Simulation summary

## orthorhombic KAlSTe in I212121, No. 24
DFT (PBEsol) results
remark: doubtful
hole mass (harmonic mean over directions): 0.674 m_e